Calculated properties

formula; symmetry; theory; colour CIELAB (L*); colour CIELAB (a*); colour CIELAB (b*); colour CIELAB (C*)
Mg₃Rh₃CuZn₂; P6̄2m; DFT-r2SCAN; 77; 1; 5; 5
Y2ScPt7P3; I-4m2; DFT-r2SCAN; 77; -2; 4; 5
PtCuAu; I4mm; DFT-r2SCAN; 84; 0.00; 8; 8
AgNb₂S₄; P3m1; r²SCAN+rVV10; 65; 0.00; -8; 8
BaOs₂P₂; I4/mmm; DFT-r2SCAN; 68; 8; 2; 8
V6FeCo; P4/mmm; DFT-r2SCAN; 84; 1; 2; 2
PtAu2Zn8; C2/m; DFT-r2SCAN; 87; 3; 11; 11
Sr₃Ag₂Ge₄; C2/m; DFT-r2SCAN; 70; 1; -3; 3
TiCoIrGa; F4̄3m; DFT-r2SCAN; 74; -2; -6; 6
SrNi₂BiSb; P2₁/m; DFT-r2SCAN; 66; 10; 2; 10
Ca₂Pd₂Al; Immm; DFT-r2SCAN; 82; -3; 10; 10
La₃Mg₂In; P4/mmm; DFT-r2SCAN; 80; -1; 0.00; 1